Simulation summary

MgAl2O4 spinel (Fd-3m); AFQMC on cohesion (against r²SCAN); auxiliary-field quantum Monte Carlo correction to the cohesive energy 0.01 eV/atom